Simulation summary

- clean TiN(100), surface N atom (bonded to 5 Ti, and to Si of the adsorbate; level with the adsorbate-free surface's top heavy atom) beside intact adsorbed SiH2, adsorption density 0.86 nm⁻²: r2SCAN on r2SCAN+rVV10 geometries net Bader charge of the nitrogen atom in the ground state -2.03 e, final-state Bader charge of N, including the core-hole charge -1.65 e
- dimerized Ge(100) (2×1) fully covered by OH/H pairs, one per dimer, with the OH groups in line along one side of the row, N atom (in C8H25HfN4; bonded to 2 C and Hf, and to Ge of the surface) of reacted Hf(NMe2)4 (turned into C8H26HfN4O (with H2O from the slab, on Ge and O)), adsorption density 0.78 nm⁻²: r2SCAN on r2SCAN+rVV10 geometries (remark: other products may be lower) net Bader charge of the nitrogen atom in the ground state -1.24 e, final-state Bader charge of N, including the core-hole charge -1.19 e, Bader electron gain ΔN of the adsorbate in response to core ionization (overestimates the transferred charge) 0.34